Computed values

Nb<sub>2</sub>SiC (P6<sub>3</sub>/mmc), lattice parameters set to Nb<sub>2</sub>GaC values by DFT (PBEsol) => resistivity ρ at 300 K 21.1 uOhm cm
NiSi (Pmmn) by r2SCAN meta-GGA => resistivity ρ at 300 K 11.1 uOhm cm; vs measured: NiSi (Pnma): resistivity 14 μΩ cm
MgTi3C (Pm-3m) by DFT (PBEsol) => resistivity ρ at 300 K 34.2 uOhm cm
NbNi<sub>2</sub>Al<sub>3</sub> (P4/mmm) by r2SCAN meta-GGA => resistivity ρ at 300 K 12.9 uOhm cm
hexagonal close-packed Ti, uniaxial strain ε = +2% along [0001] by r2SCAN meta-GGA => resistivity ρ at 300 K 44.8 uOhm cm; vs measured: unstrained Ti (α, hcp, P63/mmc): resistivity 42 μΩ cm (293 K)
Ba<sub>2</sub>ZnSi (Amm2) by DFT (PBEsol) (remark: doubtful) => resistivity ρ at 300 K 238.7 uOhm cm
ZrVB<sub>4</sub> (Immm), lattice parameters set to TaVB<sub>4</sub> values by r2SCAN meta-GGA => resistivity ρ at 300 K 8.1 uOhm cm
Ti<sub>3</sub>Mo<sub>2</sub>Rh (P4/mmm) by r2SCAN meta-GGA => resistivity ρ at 300 K 25.4 uOhm cm
ScZrIn<sub>6</sub> (P4/mmm) by DFT (PBEsol) => resistivity ρ at 300 K 16.9 uOhm cm
Ta<sub>3</sub>MoSnP<sub>3</sub> (Amm2), lattice parameters set to Ta<sub>3</sub>MoAsP<sub>3</sub> values by DFT (PBEsol) => resistivity ρ at 300 K 71.5 uOhm cm
ZrTiRu (I4mm) by r2SCAN meta-GGA => resistivity ρ at 300 K 33.7 uOhm cm
InGeSbTe<sub>3</sub> (P3m1), lattice parameters set to InGeGaTe<sub>3</sub> values by DFT (PBEsol) => resistivity ρ at 300 K 34.9 uOhm cm
NbNiGe (P6<sub>3</sub>mc), lattice parameters set to ZrNiGe values by DFT (PBEsol) => resistivity ρ at 300 K 119.2 uOhm cm
RuNi (P3m1) by DFT (PBEsol) => resistivity ρ at 300 K 19.5 uOhm cm
VHf<sub>2</sub>NbC<sub>4</sub> (Cmmm), lattice parameters set to VTa<sub>2</sub>NbC<sub>4</sub> values by DFT (PBEsol) => resistivity ρ at 300 K 29.9 uOhm cm
Ti<sub>2</sub>PdSi<sub>2</sub> (P4/mbm) by DFT (PBEsol) (remark: doubtful) => resistivity ρ at 300 K 58.9 uOhm cm